Simulation summary

crystal & symmetry & theory & remark & result \\
\hline
HoAlTeO6 & #163 & HSE06 & 4f levels left out & calculated minimum vertical gap between the valence and conduction bands 5.70 eV; calculated E_gap with SO coupling 5.58 eV; calculated smallest direct gap including spin–orbit coupling (SOC) 5.70 eV \\
Tl2TmF5 & Immm & r2SCAN & 4f levels left out & calculated minimum vertical gap between the valence and conduction bands 4.64 eV; calculated E_gap with SO coupling 4.10 eV; calculated smallest direct gap including spin–orbit coupling (SOC) 4.45 eV \\
Ba3Zr2TiO9 & #164 & HSE06 & - & calculated minimum vertical gap between the valence and conduction bands 4.25 eV; calculated E_gap with SO coupling 4.04 eV \\
Mn(OH)F & #160 & r2SCAN+U+rVV10 & - & calculated minimum vertical gap between the valence and conduction bands 2.82 eV \\
Ba2PaO4 & #55 & HSE06 & - & calculated minimum vertical gap between the valence and conduction bands 0.34 eV \\
Ni7(TeO3)6Cl2 & #148 & HSE06 & - & calculated minimum vertical gap between the valence and conduction bands 4.42 eV; calculated E_gap with SO coupling 4.30 eV \\
TlLaS2 & #166 & HSE06 & - & calculated minimum vertical gap between the valence and conduction bands 3.20 eV; calculated E_gap with SO coupling 2.57 eV; calculated smallest direct gap including spin–orbit coupling (SOC) 3.04 eV \\
LiCuP3O9 & P-1 & HSE06 & - & calculated minimum vertical gap between the valence and conduction bands 4.59 eV \\
SrCaSn & #11 & r2SCAN & - & calculated minimum vertical gap between the valence and conduction bands 0.54 eV; calculated E_gap with SO coupling 0.51 eV \\
SrMn2O4 & #57 & HSE06 & - & calculated minimum vertical gap between the valence and conduction bands 4.03 eV \\
SrInPuBr6 & P-31c & r2SCAN+rVV10 & - & calculated minimum vertical gap between the valence and conduction bands 1.08 eV; calculated E_gap with SO coupling 0.91 eV \\
C12H8Br2N2O2 & #14 & HSE06 & - & calculated minimum vertical gap between the valence and conduction bands 3.01 eV; calculated E_gap with SO coupling 3.00 eV \\
Y2Hf2O5Se2 & I4/mmm & r2SCAN & - & calculated minimum vertical gap between the valence and conduction bands 2.60 eV; calculated E_gap with SO coupling 2.46 eV \\
Na2UO2(BO3) & #63 & HSE06 & - & calculated minimum vertical gap between the valence and conduction bands 3.56 eV \\
Tb3InS6 & Pnnm & HSE06 & 4f levels left out & calculated minimum vertical gap between the valence and conduction bands 1.78 eV \\
Ba2MgO3 & #15 & HSE06 & - & calculated minimum vertical gap between the valence and conduction bands 5.08 eV; calculated E_gap with SO coupling 5.07 eV \\
C11H18O3 & #4 & HSE06 & - & calculated minimum vertical gap between the valence and conduction bands 5.78 eV; calculated E_gap with SO coupling 5.67 eV \\
Cd3Te2S & #156 & GW (G₀W₀@r2SCAN) & - & calculated minimum vertical gap between the valence and conduction bands 1.23 eV; Z_VBM 0.77; QP weight at the CBM 0.79; calculated E_gap with SO coupling 0.97 eV; calculated smallest direct gap including spin–orbit coupling (SOC) 0.97 eV \\
BaPu2Se4 & #63 & HSE06 & - & calculated minimum vertical gap between the valence and conduction bands 1.75 eV \\
Cs2GeCl4 & #139 & r2SCAN+rVV10 & - & calculated minimum vertical gap between the valence and conduction bands 1.65 eV \\
Rb3KZn2Sn2 & #6 & r2SCAN & - & calculated minimum vertical gap between the valence and conduction bands 0.75 eV; calculated E_gap with SO coupling 0.60 eV \\
Fe2V3P6O24Te & #1 & HSE06 & - & calculated minimum vertical gap between the valence and conduction bands 1.81 eV; calculated E_gap with SO coupling 1.80 eV \\
FrRbS2 & #44 & HSE06 & - & calculated minimum vertical gap between the valence and conduction bands 2.81 eV; calculated E_gap with SO coupling 2.52 eV; calculated smallest direct gap including spin–orbit coupling (SOC) 2.75 eV \\
Tl2NpGeS4 & #10 & HSE06 & - & calculated minimum vertical gap between the valence and conduction bands 1.48 eV \\